{"compound": "CsAgNpS₃", "space_group": "Cmcm", "method": "r2SCAN+rVV10", "mean Bader charge on cesium atoms [e]": 0.82, "mean Bader charge on silver atoms [e]": 0.29, "mean Bader charge on neptunium atoms [e]": 2.01, "mean Bader charge on sulfur atoms [e]": -1.04}
{"compound": "BaScMg₄", "space_group": "F4̄3m", "method": "r2SCAN", "mean Bader charge on barium atoms [e]": 0.85, "mean Bader charge on scandium atoms [e]": 0.77, "mean Bader charge on magnesium atoms [e]": -0.40}
{"compound": "Ag₂GeS₃", "space_group": "Cmc2₁", "method": "r2SCAN", "mean Bader charge on silver atoms [e]": 0.46, "mean Bader charge on germanium atoms [e]": 1.39, "mean Bader charge on sulfur atoms [e]": -0.77}
{"compound": "GeSb₂Te₄", "space_group": "Pbam", "method": "r2SCAN+rVV10", "mean Bader charge on germanium atoms [e]": 0.47, "mean Bader charge on antimony atoms [e]": 0.49, "mean Bader charge on tellurium atoms [e]": -0.36}
{"compound": "Nb₂WMo₂", "space_group": "Cmcm", "method": "r2SCAN", "mean Bader charge on niobium atoms [e]": 0.64, "mean Bader charge on tungsten atoms [e]": -0.61, "mean Bader charge on molybdenum atoms [e]": -0.33}
{"compound": "ZrTiC", "space_group": "Pmmn", "method": "r2SCAN", "mean Bader charge on zirconium atoms [e]": 0.78, "mean Bader charge on titanium atoms [e]": 1.44, "mean Bader charge on carbon atoms [e]": -2.22}
{"compound": "CrVS₃", "space_group": "P2₁/m", "method": "r2SCAN", "mean Bader charge on chromium atoms [e]": 1.39, "mean Bader charge on vanadium atoms [e]": 1.48, "mean Bader charge on sulfur atoms [e]": -0.96}
{"compound": "TiTaMoMn", "space_group": "F4̄3m", "method": "r2SCAN", "mean Bader charge on titanium atoms [e]": 1.22, "mean Bader charge on tantalum atoms [e]": 0.30, "mean Bader charge on molybdenum atoms [e]": -0.96, "mean Bader charge on manganese atoms [e]": -0.55}
{"compound": "Y₉Ga₅S₂₁", "space_group": "R3", "method": "r2SCAN", "mean Bader charge on yttrium atoms [e]": 2.06, "mean Bader charge on gallium atoms [e]": 1.32, "mean Bader charge on sulfur atoms [e]": -1.20}
{"compound": "FePd₂Se₂", "space_group": "Ibam", "method": "r2SCAN", "mean Bader charge on iron atoms [e]": 0.65, "mean Bader charge on palladium atoms [e]": 0.07, "mean Bader charge on selenium atoms [e]": -0.40}
{"compound": "Y₄Ni₃C₅", "space_group": "C2/m", "method": "r2SCAN", "mean Bader charge on yttrium atoms [e]": 1.73, "mean Bader charge on nickel atoms [e]": -0.29, "mean Bader charge on carbon atoms [e]": -1.21}
{"compound": "ZrPd₆Pt₂", "space_group": "P4₂/mnm", "method": "r2SCAN", "mean Bader charge on zirconium atoms [e]": 1.90, "mean Bader charge on palladium atoms [e]": -0.14, "mean Bader charge on platinum atoms [e]": -0.54}